Relaxed structures from a DFT study of gaseous ScCl3(PMe3); name: trichloro(trimethylphosphine)scandium

They can include metastable forms and fragments. An ion may have rearranged or come apart. Learned potentials proposed many of the starting structures.

The neutral form of ScCl3(PMe3) (3 C, 3 Cl, 9 H, 1 P and 1 Sc atoms, singlet), relaxed in ωB97X-D3(BJ):
17
pbc="F F F"
Sc -2.429 0.29 0.681
Cl -2.269 2.576 0.927
Cl -3.282 -0.586 -1.272
Cl -2.221 -1.066 2.533
C 1.228 0.539 1.255
P 0.063 -0.007 -0.022
C 0.512 0.922 -1.513
C 0.509 -1.729 -0.375
H 1.045 -0.037 2.173
H 1.047 1.601 1.472
H 2.271 0.4 0.932
H 0.32 1.991 -1.339
H -0.123 0.589 -2.346
H 1.571 0.774 -1.774
H 1.568 -1.818 -0.661
H -0.127 -2.102 -1.191
H 0.314 -2.338 0.52

The cation of ScCl3(PMe3) (3 C, 3 Cl, 9 H, 1 P and 1 Sc atoms, charge +1, doublet), relaxed in ωB97X-D3(BJ):
17
pbc="F F F"
Sc -2.738 0.32 0.771
Cl -1.848 2.407 0.832
Cl -2.813 -0.567 -1.316
Cl -1.84 -1.087 2.309
C 1.171 0.564 1.309
P 0.153 -0.017 -0.042
C 0.417 0.957 -1.518
C 0.428 -1.756 -0.357
H 0.961 -0.024 2.212
H 0.964 1.626 1.499
H 2.228 0.436 1.017
H 0.208 2.015 -1.307
H -0.242 0.6 -2.321
H 1.471 0.839 -1.819
H 1.48 -1.883 -0.664
H -0.237 -2.097 -1.161
H 0.236 -2.334 0.557

The anion of ScCl3(PMe3) (3 C, 3 Cl, 9 H, 1 P and 1 Sc atoms, charge -1, doublet), relaxed in ωB97X-D3(BJ):
17
pbc="F F F"
Sc -2.454 0.483 0.742
Cl -3.851 2.35 1.398
Cl -2.897 -0.336 -1.53
Cl -1.737 -0.88 2.654
C 1.388 0.483 1.175
P 0.054 0.078 -0.007
C 0.643 0.86 -1.551
C 0.39 -1.688 -0.344
H 1.163 -0.024 2.124
H 1.393 1.568 1.359
H 2.379 0.169 0.807
H 0.629 1.954 -1.433
H -0.061 0.595 -2.354
H 1.661 0.532 -1.82
H 1.433 -1.867 -0.652
H -0.298 -2.021 -1.136
H 0.165 -2.257 0.57

The neutral form of ScCl2(PMe3) (3 C, 2 Cl, 9 H, 1 P and 1 Sc atoms, doublet), relaxed in ωB97X-D3(BJ):
16
pbc="F F F"
Sc 1.663 -1.037 -1.916
Cl 2.91 0.85 -2.617
Cl 1.204 -3.352 -1.701
C -0.209 -1.141 1.304
P 0.027 -0.03 -0.12
C -1.69 0.393 -0.577
C 0.637 1.518 0.62
H -0.888 -0.701 2.051
H 0.765 -1.346 1.771
H -0.618 -2.097 0.947
H -1.683 1.15 -1.376
H -2.199 -0.505 -0.957
H -2.25 0.787 0.285
H -0.05 1.893 1.394
H 1.628 1.344 1.062
H 0.753 2.274 -0.171

The cation of ScCl2(PMe3) (3 C, 2 Cl, 9 H, 1 P and 1 Sc atoms, charge +1, singlet), relaxed in ωB97X-D3(BJ):
16
pbc="F F F"
Sc 1.522 -0.838 -2.039
Cl 3.457 -0.745 -0.937
Cl 0.401 -2.729 -2.408
C 0.139 -1.04 1.188
P -0.014 0.146 -0.171
C -1.778 0.248 -0.558
C 0.472 1.753 0.503
H -0.482 -0.717 2.038
H 1.188 -1.105 1.51
H -0.194 -2.034 0.855
H -1.957 1.004 -1.337
H -2.133 -0.728 -0.92
H -2.344 0.527 0.344
H -0.148 1.995 1.38
H 1.529 1.722 0.806
H 0.341 2.541 -0.253

The anion of ScCl2(PMe3) (3 C, 2 Cl, 9 H, 1 P and 1 Sc atoms, charge -1, triplet), relaxed in ωB97X-D3(BJ):
16
pbc="F F F"
Sc 1.57 -0.852 -2.232
Cl 3.464 -0.468 -0.741
Cl 0.141 -2.829 -2.158
C 0.176 -0.976 1.195
P 0.056 0.093 -0.286
C -1.756 0.174 -0.522
C 0.444 1.733 0.42
H -0.443 -0.613 2.032
H 1.232 -1.018 1.501
H -0.136 -1.992 0.911
H -1.986 0.907 -1.309
H -2.098 -0.813 -0.867
H -2.284 0.448 0.406
H -0.161 1.954 1.315
H 1.513 1.746 0.68
H 0.27 2.506 -0.344
